Calculated properties

According to RPBE//r2SCAN+rVV10, the reaction O-ZrCl3* + NH3 → O-ZrCl2(NH2)* + HCl (co-reactant's ligand exchange; following O-H* + ZrCl4 → O-ZrCl3* + HCl; the grafted Zr is bonded to one O and one OH of the surface) on α-cristobalite SiO$_{2}$(101) terminated by 4.9 non-geminal single silanol groups per nm² (1.63 nm² surface cell) (remark: not checked against measurements) has an energy of adsorption before reaction, with negative values for bound states of -0.71 eV, an E$_{rxn}$ (separated products vs. separated reactants) of 0.89 eV, a best-site reaction energy including product desorption, from separated reactants to separated products (best of the sites found) of 0.78 eV, an energy of reaction from isolated reactants to adsorbed products, before any product desorbs of 0.96 eV and an energy of desorption of the gaseous product of -0.08 eV.
At the r2SCAN with HSE06 band edges level, tungsten on the hafnium site in polar orthorhombic HfO$_{2}$ [Pca2$_{1}$] (dopant-favourable growth limit, (Δμ_W, Δμ_Hf) = (0, -5.04) eV with respect to the elements) (remark: not checked against measurements) shows a defect formation energy ΔH$_{D}$,q (q = -4, E$_{F}$ = E$_{V}$) of 21.05 eV and a formation energy (E$_{F}$ = E$_{g}$/2) of 0.81 eV.
According to r2SCAN-D4//PBE0-D3(BJ), the gas-phase reaction Al(CH3CH(CH2)CH3)2(iPr-amd) → AlH(CH3CH(CH2)CH3)(iPr-amd) + CH3C(CH2)CH3 (iPr-amd: N,N'-diisopropylacetamidinate) (remark: the same calculation in ωB97M-V missed its lab check) has a reaction enthalpy at 298 K of 106.5 kJ/mol.
According to DD-PBE0, chlorine substituting for oxygen in amorphous indium gallium zinc oxide (In:Ga:Zn = 2:1:2) (O site, original bond lengths 1.80 Å (Ga), 1.96 Å (Zn), 2.10 Å (In)) (remark: a learned potential made the glass; not checked against measurements; one site in one model) has a (-/+) thermodynamic transition level below the conduction band edge of -1.59 eV.
At the r2SCAN+rVV10 level, Gd-doped m-HfO$_{2}$ (P21/c), 6.25 cat% Gd, with 1.56% compensating O vacancies (Hf$_{30}$Gd$_{2}$O$_{63}$ SQS supercell, one configuration, matched to the polar phase's (111) plane at +2% biaxial strain, own lowest-energy orientation) shows a crystal volume per cation-sublattice site of 33.68 Å^3 and a mean of the two in-plane normal stresses (positive in tension) of -3.1 GPa.
At the ωB97X-D3(BJ) level, gaseous SiClBr2I⁻ (doublet, anion of: dibromochloroiodosilane) shows a Hirshfeld charge of the silicon atom of 0.12 e, a Hirshfeld charge of the chlorine atom of -0.21 e, a lowest Br Hirshfeld atomic charge of -0.31 e, a most positive Hirshfeld charge on a single Br atom of -0.23 e, a Hirshfeld charge of the iodine atom of -0.37 e and a Si Hirshfeld spin population of 0.39.
At the r²SCAN level, hcp ruthenium (10$\bar{1}$0) surface with 7.6 nitrogen atoms per square nanometer, deposited at random sites and annealed (mean of 2 samples, cut with its top layer 0.78 Å above the next, 92 Å² surface cell) (remark: not checked against measurements) shows a share of surface-reflected electrons that conserve k∥ of 0.37 and an interband reflection probability of electrons of 0.54.
According to r2SCAN+rVV10, the reaction H2(g) + C2H5* → H* + C2H6(g) (exchange with a surface group; the molecule's H atom bonds to the surface group's C atom, and the rest of the molecule stays on the surface) at a surface Al atom on H-terminated AlN(0001) apart from the reaction site (0.75 ML H coverage, H on an adjacent Al, 1.00 nm² surface cell) (remark: the saddle covers only part of the step) has a transition-state interatomic distance of the H–C bond made in the reaction of 1.42 angstrom, a transition-state interatomic distance of the H–H bond broken in the reaction of 1.05 angstrom, a d(Al–C) at the TS (bond cleaved) of 2.16 angstrom and a lower bound on the imaginary mode frequency at the first-order saddle point of 960 cm-1.
At the RPBE on rescaled r2SCAN geometries level, a free-standing 0.48 nm diameter [100] nanowire of RhAl [Pm-3m] (4 atoms per repeat, as Al2Rh2) shows a largest local magnetic moment on any atom of 0.34 μ_B, a min. on-site moment μ$_{min}$ (negative if antiparallel to μ$_{max}$) of 0.00 μ_B and a Σμ_i over all atoms in the 4-atom cell of 0.68 μ_B.
According to scalar-relativistic r2SCAN, the isolated neutral Mg–W diatomic system (positive sign corresponds to δ+ on W, lowest electronic state obtained) has a dipole moment function μ(R) at R = 1.2 Å of -0.14 D, a dipole moment function μ(R) at R = 1.3 Å of -0.08 D, a dipole moment function μ(R) at R = 1.4 Å of -0.03 D, a dipole moment function μ(R) at R = 1.5 Å of -0.07 D, a dipole moment function μ(R) at R = 1.6 Å of -0.21 D and a dipole moment function μ(R) at R = 1.8 Å of 0.23 D.
According to LAK on r2SCAN geometries, an O atom (bonded to 2 In, 1 Ga and 1 Zn; 3.34 Å from the defect) at an O vacancy (charge +2; the missing O was bonded to 1 In, 2 Ga and 1 Zn; nearest metals Ga at 2.1 Å, In at 2.2 Å, Ga at 2.3 Å, Zn at 2.4 Å and Ga at 3.6 Å) in amorphous InGaZnO4 (cooled at 270 K/ps) (remark: such values missed their lab check; a learned potential made the glass) has a ¹⁷O quadrupole coupling constant (C_Q) of 3.25 MHz.
According to HSE06-D3(BJ)//r2SCAN+rVV10, the ligand transfer F* + SiCl4 → Cl* + SiFCl3, which hands Cl to a top Ga atom (originally bonded to 3 F and 2 O) on fluorinated β-phase Ga$_{2}$O$_{3}$(010) with 11.6 F per square nanometre (1.37 nm² surface cell) (remark: not checked against measurements; includes a rearrangement after desorption; the ligand ends on another atom; the surface is metastable, as it has a lower form) has a ΔE$_{des}$ of the gaseous product of -0.04 eV.